Formula, Symmetry, Functional, Result
Rh₃HfSc₂, P4/mmm, r2SCAN meta-GGA, ε2^inter(0.5 eV) 58; ε2^inter(0.75 eV) 27; ε2^inter(1 eV) 16; ε2^inter(1.25 eV) 16; ε2^inter(1.5 eV) 15; ε2^inter(2 eV) 9.5
Ti₃Hf, Pmmn, r2SCAN meta-GGA, ε2^inter(3 eV) 16; ε2^inter(5 eV) 8.9
BiSnPd₅, P4/mmm, r2SCAN meta-GGA, ε2^inter(3 eV) 9.7; ε2^inter(5 eV) 6.1
CuPt₄Ca₂P₃, P-4m2, r2SCAN meta-GGA, ε2^inter(3 eV) 9.3; ε2^inter(5 eV) 6.5
TiNiSi-type SnPdLa, -, r2SCAN meta-GGA, ε2^inter(0.5 eV) 35; ε2^inter(0.75 eV) 21; ε2^inter(1 eV) 20; ε2^inter(1.25 eV) 22; ε2^inter(1.5 eV) 17; ε2^inter(2 eV) 14
ZnTa₃C₂, P6₃/mmc, r2SCAN meta-GGA, ε2^inter(0.5 eV) 28; ε2^inter(0.75 eV) 38; ε2^inter(1 eV) 33; ε2^inter(1.25 eV) 29; ε2^inter(1.5 eV) 32; ε2^inter(2 eV) 30
Sc5PtGa4, P4/mmm, r2SCAN meta-GGA, ε2^inter(0.5 eV) 27; ε2^inter(0.75 eV) 30; ε2^inter(1 eV) 44; ε2^inter(1.25 eV) 43; ε2^inter(1.5 eV) 34; ε2^inter(2 eV) 22
Ga₃Rh₂NiHf₃, P-62m, r2SCAN meta-GGA, ε2^inter(0.5 eV) 26; ε2^inter(0.75 eV) 25; ε2^inter(1 eV) 16; ε2^inter(1.25 eV) 29; ε2^inter(1.5 eV) 29; ε2^inter(2 eV) 22
NiPo2, P-3m1, r2SCAN+rVV10, ε2^inter(0.5 eV) 62; ε2^inter(0.75 eV) 45; ε2^inter(1 eV) 34; ε2^inter(1.25 eV) 32; ε2^inter(1.5 eV) 32; ε2^inter(2 eV) 19
Al₅Ni₂Sr, Immm, r2SCAN meta-GGA, ε2^inter(3 eV) 16; ε2^inter(5 eV) 6.7
Sn₂Mg₄La, P4₂/mnm, r2SCAN meta-GGA, ε2^inter(0.5 eV) 39; ε2^inter(0.75 eV) 40; ε2^inter(1 eV) 36; ε2^inter(1.25 eV) 27; ε2^inter(1.5 eV) 22; ε2^inter(2 eV) 22
Cu₃TlS₃, Pm-3n, r2SCAN meta-GGA, ε2^inter(0.5 eV) 31; ε2^inter(0.75 eV) 20; ε2^inter(1 eV) 12; ε2^inter(1.25 eV) 7.1; ε2^inter(1.5 eV) 3.5; ε2^inter(2 eV) 1.3